When WSSe in Cm (+1.6% biaxial strain in the (100) plane) is calculated with PBE+D3(BJ), the cell parameter a is 25.50 Å, the cell length b is 3.267 Å, the length of lattice vector c is 5.654 Å, the density is 8.523 g/cm3, the mean nearest-neighbour distance is 2.459 Å and the shortest center-to-vertex distance in the S coordination polyhedron is 2.410 Å.